DFT results

r²SCAN predicts that the (10-12) surface of SnKSb (P63mc) (remark: may be polar) has a surface energy per unit area of 0.46 J/m^2.